{"formula": "Ti3WAl2C2", "sg": "P3m1", "case": "(11-20) surface, 6.0 Å film", "xc": "hybrid DFT (HSE06)", "remark": "doubtful: it includes the strain energy of another functional's geometry", "surface formation energy [J/m2]": 2.75}